Computed values

With r2SCAN, we obtain for rock-salt CrN (remark: With all its spins parallel, the crystal lies 249 meV per spin above this order in r2SCAN, which is far more than in the model. So its spins don't follow the model, and none of these values can be relied on) a Curie Weiss temperature of -935 K.
Calculations on a neutral Au vacancy in Au2CuF8 (space group No. 14) (Au-rich) with r2SCAN (remark: ends as Cu on Au's site beside a vacancy of Cu) yield a defect formation energy of 3.9 eV.
Calculations on CoLuSi (space group No. 62) with r2SCAN with spin–orbit coupling yield a magnetic anisotropy constant of 0.31 MJ/m³ and a magnetic anisotropy energy of 0.092 meV per magnetic atom.
With r2SCAN, we obtain for the 197Au Mössbauer parameters of GaAu (space group No. 63) a quadrupole splitting (Au) of 2.87 mm/s, a field gradient Vzz (Au) of 25.9 ×10²¹ V/m² and a field gradient's asymmetry (Au) of 0.51.
With r2SCAN, we obtain for IrCdBa3O6 (space group No. 167) a sizes of spin moments (with spin-orbit coupling, Ir) of 0.13 μB and a net spin moment (with spin-orbit coupling) of 0.27 μB per formula unit.
With r2SCAN, we obtain for LiMg4PdAu2 (space group R-3m) a field gradient Vzz (Pd) of -0.14 ×10²¹ V/m², a quadrupole coupling size (Pd) of 2.31 MHz, a highest NQR line (Pd) of 0.694 MHz and a field gradient Vzz (Au) of -1.26 ×10²¹ V/m².
Calculations on BaVP2O8 (space group No. 12) with r2SCAN+U yield a rms displacement along one axis at 0 K (Ba) of 0.040 Å, a rms displacement along one axis at 0 K (V) of 0.038 Å, a rms displacement along one axis at 0 K (P) of 0.040 Å and a rms displacement along one axis at 0 K (O) of 0.059 Å.
Calculations on VFr2As2 (space group No. 72) with r2SCAN with spin–orbit coupling yield an orbital moments (spins along c, As) of 0.007 μB, an orbital moments (spins along [1 0.53 0], V) of -0.029 μB and an orbital moments (spins along [1 0.53 0], As) of 0.005 μB.
With r2SCAN, we obtain for Co6La12Sb (space group No. 204) a Curie Weiss temperature of 131 K.
Calculations on Ge vacancy in SrCa3Ge2 (space group Pmc21) (site 2a at 0 0.36 0.76) with HSE06 (remark: further charges may be stable) yield a transition level above valence band (+2/+1) of 0.61 eV and a transition level below conduction band (+2/+1) of 0.21 eV.
With r2SCAN with HSE06 band edges, we obtain for a substitutional Cl impurity at the O site in NbInO4 (space group No. 13) (site 4g at 0.24 0.12 0.6, in the growth that favours it most) a formation energy with Fermi level in mid gap of 0.77 eV.
Calculations on PtNiMo2 (space group No. 59) with r2SCAN yield a field gradient Vzz (Pt) of 7.96 ×10²¹ V/m² and a field gradient's asymmetry (Pt) of 0.11.
With r2SCAN, we obtain for Ir4MgLa (space group No. 216) a field gradient Vzz (Ir) of -22.0 ×10²¹ V/m², a field gradient's asymmetry (Ir) of 0.00, a quadrupole coupling size (Ir) of 435 MHz and a highest NQR line (Ir) of 218 MHz.
With r2SCAN with HSE06 band edges, we obtain for a substitutional O impurity at the N site in Sr3BN3 (space group No. 123) (site 1c at 0.5 0.5 0, in the growth that favours it most) (remark: further charges may be stable) a formation energy with Fermi level at valence band top (charge 0) of 0.35 eV.
With HSE06 with spin–orbit coupling, we obtain for conduction-band electrons in AlZr3C2 MAX phase (space group No. 194) a Seebeck coefficient at 600 K (doping 1e+18 per cm³) of 9 μV/K, a Seebeck coefficient at 600 K (doping 1e+19 per cm³) of 9 μV/K, a Seebeck coefficient at 600 K (doping 1e+20 per cm³) of 9 μV/K and a Seebeck coefficient at 600 K (doping 1e+21 per cm³) of 8 μV/K.
With r2SCAN, we obtain for Sc2Sb (space group No. 139) a spin wave stiffness of 405 meV Å² and an exchange stiffness of 3.2 pJ/m.
Calculations on Hg2Cr2O8·H2O (space group No. 15) with r2SCAN+rVV10 yield a field gradient Vzz (Hg) of -41.0 ×10²¹ V/m², a field gradient's asymmetry (Hg) of 0.02, a quadrupole coupling size (Hg) of 384 MHz and a highest NQR line (Hg) of 192 MHz.
Calculations on NpNa2Cs2Se4 (space group No. 12) with r2SCAN+rVV10 yield an energy above hull of 54 meV/atom.
With r2SCAN with spin–orbit coupling, we obtain for Fe8NbHf3 (space group No. 160) an orbital moments (spins along c, Nb) of -0.039 μB.
With r2SCAN+U, we obtain for TaCoSr2O6 (space group No. 12) a field gradient's asymmetry (Ta) of 0.99, a quadrupole coupling size (Ta) of 1.17 MHz and a highest NQR line (Ta) of 0.224 MHz.
With r2SCAN+rVV10, we obtain for IrHgBr6 (space group No. 12) a field gradient Vzz (Hg) of 36.3 ×10²¹ V/m², a field gradient's asymmetry (Hg) of 0.35, a quadrupole coupling size (Hg) of 340 MHz, a highest NQR line (Hg) of 173 MHz, a field gradient Vzz (Ir) of -11.8 ×10²¹ V/m² and a field gradient's asymmetry (Ir) of 0.65.
With r2SCAN with spin–orbit coupling, we obtain for C10H8MnN14 (space group No. 2) a magnetic anisotropy constant of 0.0086 MJ/m³ and a magnetic anisotropy energy of 0.020 meV per magnetic atom.
Calculations on PdLa3Ge3 (space group No. 44) with r2SCAN yield an energy above hull of 42 meV/atom, a cohesive energy of 4.88 eV/atom, a states at Fermi level of 0.45 per eV per atom and an unenhanced Sommerfeld coefficient of 7.42 mJ/(mol K²).
Calculations on LaSc2Ni9 (space group R-3m) with r2SCAN with spin–orbit coupling yield an orbital moments (spins along c, La) of -0.005 μB and an orbital moments (spins along a, La) of -0.004 μB.